transition-state theory on RPBE//r2SCAN+rVV10 gives the reaction PH2* + H* → PH* + H2(g) (elimination from an adsorbed fragment; the group's H leaves with the other site's H) at two bonded surface atoms (Ge-PH2 and Ge-H) on H-terminated Ge(110) except at the reaction site (slab model with a 1.36 nm² lateral cell) (remark: not checked against measurements) a log10 of the rate constant in s⁻¹ at 300 °C of -1.3, a log10 of the rate constant in s⁻¹ at 400 °C of 1.0 and a log10 of the rate constant in s⁻¹ at 500 °C of 2.7. transition-state theory on r2SCAN+rVV10 gives the reaction O-Zr(MeCp)2(OMe)* + H2O → O-Zr(MeCp)2(OH)* + MeOH (co-reactant's ligand exchange; following O-H* + Zr(MeCp)2Me(OMe) → O-Zr(MeCp)2(OMe)* + CH4; the grafted Zr is bonded to one O of the surface) on α-cristobalite SiO2(101) at a hydroxyl coverage of 4.9 nm⁻² (one OH per silanol Si) (simulation box cross-sectional area: 1.63 nm2) (remark: this method missed its lab check on barriers; a higher saddle may lie on the way) a common logarithm of the rate coefficient in s⁻¹ for reaction from the adsorbed state at T = 300 °C of 5.9 and a common logarithm of the rate coefficient in s⁻¹ for reaction from the adsorbed state at T = 400 °C of 6.8. transition-state theory on r2SCAN+rVV10 predicts that the reaction O-H* + O-AlMe(OiPr)* → (O)2Al(OiPr)* + CH4 (later ligand exchange; following O-H* + AlMe2(OiPr) → O-AlMe(OiPr)* + CH4; the grafted Al is bonded to one O and one OH of the surface) on amorphous Ta2O5 with 4.7 OH/nm² (slab model with a 1.27 nm² lateral cell) (remark: this method missed its lab check on barriers; may be largely strain; one patch of a glass that a learned potential made) has a log10 of the rate constant in s⁻¹ at 100 °C of 1.7, a log10 of the rate constant in s⁻¹ at 200 °C of 3.9, a log10 of the rate constant in s⁻¹ at 300 °C of 5.4 and a log10 of the rate constant in s⁻¹ at 400 °C of 6.4. transition-state theory on r2SCAN+rVV10 predicts that the reaction AsH2C(CH3)3(g) + CH3* → AsHC(CH3)3* + CH4(g) (exchange with a surface group; the molecule's H atom bonds to the surface group's C atom, and the rest of the molecule stays on the surface) at a surface Ga atom on otherwise clean GaAs(111)A-2×2 (adjacent As-H group, surface supercell of 1.66 nm²) (remark: not checked against measurements) has a log10 of the rate coefficient in s⁻¹ for crossing the barrier out of the adsorbed state at 400 °C of 4.6, a log10 of the rate coefficient in s⁻¹ for crossing the barrier out of the adsorbed state at 550 °C of 6.0 and a log10 of the rate coefficient in s⁻¹ for crossing the barrier out of the adsorbed state at 700 °C of 7.0. transition-state theory on RPBE//r2SCAN+rVV10 predicts that the reaction O-SnBr3* + H2O → O-SnBr2(OH)* + HBr (co-reactant's ligand exchange; following O-H* + SnBr4 → O-SnBr3* + HBr; the grafted Sn is bonded to one O and one OH of the surface) on bixbyite In2O3(111) with a bridging hydroxyl coverage of 3.4 OH/nm² (slab model with a 1.78 nm² lateral cell) (remark: r2SCAN+rVV10 missed its lab check on barriers; a higher saddle may lie on the way; a lower path may exist; the barrier may be largely the molecule's release from another site) has a log10 of the rate coefficient in s⁻¹ for crossing the barrier out of the adsorbed state at 400 °C of 4.9. transition-state theory on RPBE//r2SCAN+rVV10 gives the reaction SiHCl2* → SiHCl* + Cl* (decomposition of an adsorbed fragment; the group's Cl moves to a surface Si atom that is three or more bonds from its site, and its Si atom bonds to a surface Si atom that is two bonds from its site) at the two atoms of one dimer (Si-SiHCl2 and Si-H) on otherwise clean Si0.5Ge0.5(001)(2×1) of an unrelaxed epilayer lattice-locked to silicon, −2.0% biaxial strain (slab model with a 2.36 nm² lateral cell) (remark: r2SCAN+rVV10 missed its lab check on barriers; a state with two lone dangling bonds may have a lower, spin-polarized form; one random arrangement of the alloy) a log10 of the rate constant in s⁻¹ at 400 °C of 6.7, a log10 of the rate constant in s⁻¹ at 600 °C of 8.0, a log10 of the rate constant in s⁻¹ at 800 °C of 8.8 and a log10 of the rate constant in s⁻¹ at 1000 °C of 9.4.